{"compound": "amorphous InGaZnO4 of low density (5.24 g/cm³)", "system": "O atom (bonded to 2 In and 2 Zn; 3.70 Å from the defect) at an O vacancy holding two H (charge +2; as one H on metal and a hydroxyl; the missing O was bonded to 2 In and 2 Zn; nearest metals In at 2.0 Å, In at 2.2 Å, Zn at 2.2 Å, Zn at 2.3 Å and Ga at 3.4 Å)", "method": "LAK on r2SCAN geometries", "remark": "such values missed their lab check; a learned potential made the glass", "oxygen-17 quadrupolar coupling C_Q [MHz]": 2.30}